At the BEEF-vdW level, VSn3S7Te (P3m1) (remark: doubtful: it relaxed to a cell whose proportions differ from the given one's by over 8%) shows a net moment of 0.1 μB per atom. At the rVV10 level, GaAlTe2Se (Cmc21) shows an energy of formation of -0.4 eV per atom.